β-Si3N4 in P63/m, La on Si's site, charge -1, La relaxed off the site, like an interstitial beside a vacancy, no free-carrier scattering, 1e20 defects/cm³, averaged over directions by r²SCAN + T-matrix and Boltzmann transport (remark: this method missed its lab check on dopants that give free carriers; the defect's scattering is probably a little low; this method makes the pure crystal's conductivity far too high) => added thermal resistivity at 300 K 13 m K/kW